Simulation summary

* Sn2Sb2Se5 (Cm): r²SCAN formation enthalpy -0.3 eV per atom; vs measured: Sn2Sb2Se5 (phase not stated): formation enthalpy = -338.6 kJ/mol (298 K, EMF)
* YRh3Al2 (P6/mmm): r²SCAN near-Fermi-level density of states (DOS, window half-width ≈ 0.2 eV) 0.509 states/eV per atom, direction-averaged ωp 5.056 eV, unscreened plasma energy in the basal plane 2.763 eV, unscreened plasma frequency along c 7.837 eV, ρ0λ averaged over transport directions 12.79 10⁻¹⁶ Ω m², ρ0λ within the basal plane 31.95 10⁻¹⁶ Ω m²
* ZnPbO3 (zinc lead oxide) (R32, No. 155): r²SCAN theoretical E_gap 0.2 eV
* Cd3MgS3Se (R3m, No. 160): PBEsol direction-averaged n(0) 2.432
* Sr2IrPtN2 (strontium iridium platinum nitride) (Pmmm, No. 47): PBEsol near-Fermi-level density of states (DOS, window half-width ≈ 0.4 eV) 0.297 states/eV per atom
* IrSbP (P2_1/c, No. 14), +3% (001) biaxial strain: SevenNet-0 (machine-learned potential) volume 20 Å³ per atom
* Mo3AlCN (P-3m1): PET-OMAD-S (machine-learned potential) (remark: doubtful: it relaxed to a cell whose proportions differ from the given one's by over 8%) K0 212 GPa
* Rb2PbF2Cl2 (I4/mmm, No. 139): PBEsol frequency of the lowest Γ-point optical mode (negative values denote imaginary frequencies) -50.77 1/cm, ⟨ε∞⟩ 2.887, direction-averaged n(0) 1.699, ne − no 0.088
* ScNb2Al4 intermetallic (I4/mmm, No. 139), fixed ScW2Al4 cell: r²SCAN ab-plane electron-phonon resistivity at 300 K 21.00 μΩ·cm, c-axis ρe-ph at 300 K 15.89 μΩ·cm, total EPC strength λ 0.260, electron mean free path λ (300 K) 10.50 nm
* TaVCu6Zn4 intermetallic (I4/mmm, No. 139), pressurized to 20 GPa: HSE06 (remark: doubtful: it relaxed to a cell whose proportions differ from the given one's by over 8%) near-Fermi-level density of states (DOS, window half-width ≈ 0.4 eV) 0.325 states/eV per atom
* B3AsPSb (Cm): DSH+SOC theoretical E_gap 1.2 eV
* CsClF6 (R-3, No. 148), +0.8% (0001) biaxial strain: TASK theoretical lowest direct bandgap 3.989 eV
* Nb3Mo3AgAl intermetallic (R3, No. 146): PBEsol K0 206 GPa
* Ru2Ni4AlGe5 (ruthenium nickel aluminum germanide) (I4/mmm, No. 139): r²SCAN formation enthalpy -0.2 eV per atom
* MgHgZn2Te4 (magnesium mercury zinc telluride) (I-42m, No. 121): B1WC theoretical lowest direct bandgap 1.720 eV
* CaPtGe (Imm2), at 3 GPa: r²SCAN lattice parameter along the a axis 4.310 angstrom, unit cell dimension b 7.207 angstrom, cell length c 7.416 angstrom, density 8.876 g/cm3, avg. NN distance rNN 2.676 angstrom, shortest bond length from Pt to its first coordination sphere 2.513 angstrom